Computed values

LAK on r2SCAN geometries predicts that a Zn atom (neighbours O at 1.97, 1.99, 2.02 and 2.09 Å; nearest metal Ga at 2.92 Å; 3.9 Å from the defect) at an O vacancy (charge +1; the missing O was bonded to 1 In, 1 Ga and 1 Zn; nearest metals Ga at 1.6 Å, Zn at 2.4 Å, In at 3.3 Å, Zn at 3.3 Å and Zn at 3.4 Å) in low-density amorphous InGaZnO₄ (5.24 g/cm³) (remark: not checked against measurements; a learned potential made the glass; the isotropic part lacks core polarization; this form is never the stable one in HSE06) has an isotropic part of the ⁶⁷Zn hyperfine interaction of 13.3 MHz, a principal ⁶⁷Zn hyperfine coupling constant of smallest magnitude of 12.6 MHz, an intermediate-magnitude principal component of the zinc-67 hyperfine interaction of 13.3 MHz and a ⁶⁷Zn hyperfine coupling Azz (largest-magnitude principal value) of 13.8 MHz. DFT (r2SCAN) gives a Zn atom (neighbours O at 1.95, 1.97, 1.97 and 1.98 Å; nearest metal Zn at 2.85 Å; 3.56 Å from the defect) at interstitial H (charge 0; as H on metal; nearest metals Zn at 1.7 Å, Zn at 1.9 Å, Ga at 2.9 Å, Zn at 3.6 Å and Ga at 3.7 Å) in amorphous gallium zinc oxide with an atomic Ga:Zn ratio of 1:2 (remark: a learned potential made the glass; the structure isn't a minimum in HSE06; the isotropic part lacks core polarization; this form is never the stable one in HSE06) an isotropic part of the ⁶⁷Zn hyperfine interaction of -4.2 MHz, a principal ⁶⁷Zn hyperfine coupling constant of smallest magnitude of -3.7 MHz, an intermediate-magnitude principal component of the zinc-67 hyperfine interaction of -3.9 MHz and a ⁶⁷Zn hyperfine coupling Azz (largest-magnitude principal value) of -4.9 MHz. HSE06 on r2SCAN geometries gives a Zn atom (neighbours O at 1.98, 2.02, 2.07 and 2.11 Å; H at 1.78 Å; nearest metal Zn at 2.94 Å; 1.78 Å from the defect) at interstitial H (charge 0; as H on metal; nearest metals Zn at 1.7 Å, Zn at 1.8 Å, Zn at 3.1 Å, Zn at 3.3 Å and Ga at 3.3 Å) in amorphous Ga-Zn oxide (Ga:Zn = 1:5) (remark: a learned potential made the glass; the structure isn't a minimum in HSE06; the isotropic part lacks core polarization; this form is never the stable one in HSE06) an isotropic part of the ⁶⁷Zn hyperfine interaction of -70.3 MHz, a principal ⁶⁷Zn hyperfine coupling constant of smallest magnitude of -61.7 MHz, an intermediate-magnitude principal component of the zinc-67 hyperfine interaction of -64.3 MHz and a ⁶⁷Zn hyperfine coupling Azz (largest-magnitude principal value) of -84.8 MHz. DFT (r2SCAN) gives a Zn atom (neighbours O at 1.99, 2.03, 2.05 and 2.07 Å; H at 1.71 Å; nearest metal Zn at 2.91 Å; 1.71 Å from the defect) at interstitial H (charge 0; as H on metal; nearest metals Zn at 1.7 Å, Zn at 1.7 Å, Ga at 2.7 Å, Zn at 3.1 Å and In at 3.2 Å) in amorphous In-Ga-Zn-O (In:Ga:Zn = 1:1:2) (remark: a learned potential made the glass; the structure isn't a minimum in HSE06; the isotropic part lacks core polarization; this form is never the stable one in HSE06) an isotropic part of the ⁶⁷Zn hyperfine interaction of -28.9 MHz, a principal ⁶⁷Zn hyperfine coupling constant of smallest magnitude of -16.5 MHz, an intermediate-magnitude principal component of the zinc-67 hyperfine interaction of -26.0 MHz and a ⁶⁷Zn hyperfine coupling Azz (largest-magnitude principal value) of -44.1 MHz. DFT (r2SCAN) gives a Zn atom (neighbours O at 1.93, 1.97 and 2.03 Å; nearest metal Ga at 2.77 Å; 1.91 Å from the defect) at an O vacancy (charge +1; the missing O was bonded to 2 Ga and 2 Zn; nearest metals Ga at 1.9 Å, Zn at 1.9 Å, Zn at 2.5 Å, Zn at 3.0 Å and Ga at 3.1 Å) in amorphous Ga-Zn oxide (Ga:Zn = 1:1) (remark: not checked against measurements; a learned potential made the glass; the isotropic part lacks core polarization; this form is never the stable one in HSE06) an isotropic part of the ⁶⁷Zn hyperfine interaction of 134 MHz, a principal ⁶⁷Zn hyperfine coupling constant of smallest magnitude of 128 MHz, an intermediate-magnitude principal component of the zinc-67 hyperfine interaction of 129 MHz and a ⁶⁷Zn hyperfine coupling Azz (largest-magnitude principal value) of 145 MHz. LAK on r2SCAN geometries predicts that a Zn atom (neighbours O at 1.95, 2.11, 2.15, 2.26 and 2.38 Å; H at 1.76 Å; nearest metal Ga at 3.08 Å; 1.76 Å from the defect) at interstitial H (charge 0; as H on metal; nearest metals Zn at 1.8 Å, Ga at 2.6 Å, Ga at 2.7 Å, Ga at 2.9 Å and Zn at 3.1 Å) in amorphous In-Ga-Zn-O (In:Ga:Zn = 2:3:1) (remark: a learned potential made the glass; the isotropic part lacks core polarization; this form is never the stable one in HSE06) has an isotropic part of the ⁶⁷Zn hyperfine interaction of 22.1 MHz, a principal ⁶⁷Zn hyperfine coupling constant of smallest magnitude of 10.5 MHz, an intermediate-magnitude principal component of the zinc-67 hyperfine interaction of 16.6 MHz and a ⁶⁷Zn hyperfine coupling Azz (largest-magnitude principal value) of 39.4 MHz. LAK on r2SCAN geometries predicts that a Zn atom (neighbours O at 1.94, 1.94 and 1.97 Å; nearest metal Ga at 2.62 Å; 5.56 Å from the defect) at an O vacancy holding one H (charge 0; as H on metal; the missing O was bonded to 2 Ga and 2 Zn; nearest metals Zn at 1.8 Å, Zn at 2.2 Å, Ga at 2.7 Å, Ga at 3.1 Å and Ga at 3.4 Å) in amorphous In-Ga-Zn-O (In:Ga:Zn = 1:3:6) (remark: not checked against measurements; a learned potential made the glass; the isotropic part lacks core polarization; this form is never the stable one in HSE06) has an isotropic part of the ⁶⁷Zn hyperfine interaction of 114 MHz, a principal ⁶⁷Zn hyperfine coupling constant of smallest magnitude of 102 MHz, an intermediate-magnitude principal component of the zinc-67 hyperfine interaction of 111 MHz and a ⁶⁷Zn hyperfine coupling Azz (largest-magnitude principal value) of 129 MHz. LAK on r2SCAN geometries predicts that a Zn atom (neighbours O at 1.87, 1.90 and 2.03 Å; nearest metal In at 2.80 Å; 1.8 Å from the defect) at an O vacancy (charge +1; the missing O was bonded to 1 In and 2 Zn; nearest metals Zn at 1.8 Å, In at 2.0 Å, Zn at 2.3 Å, Zn at 3.4 Å and Zn at 3.5 Å) in amorphous indium zinc oxide with an atomic In:Zn ratio of 1:1 (remark: not checked against measurements; a learned potential made the glass; the isotropic part lacks core polarization; this form is never the stable one in HSE06) has an isotropic part of the ⁶⁷Zn hyperfine interaction of 107 MHz, a principal ⁶⁷Zn hyperfine coupling constant of smallest magnitude of 95.0 MHz, an intermediate-magnitude principal component of the zinc-67 hyperfine interaction of 99.0 MHz and a ⁶⁷Zn hyperfine coupling Azz (largest-magnitude principal value) of 128 MHz. HSE06 on r2SCAN geometries predicts that the metal with the most spin at interstitial H (charge 0; with a neutral H atom or a hole on O) in amorphous In-Ga-Zn-O (In:Ga:Zn = 1:3:2) (remark: a learned potential made the glass; the isotropic part lacks core polarization; such forms are almost never the stable ones; most sites ionize in HSE06) has an isotropic ⁶⁷Zn hyperfine coupling (mean over 8 sites where that is Zn) of -24.0 MHz, an isotropic ⁶⁷Zn hyperfine coupling (lowest of 8 sites where that is Zn) of -54.0 MHz, an isotropic ⁶⁷Zn hyperfine coupling (highest of 8 sites where that is Zn) of 25.0 MHz and a scatter (1σ) of the isotropic ⁶⁷Zn hyperfine coupling (over 8 sites where that is Zn) of 27 MHz.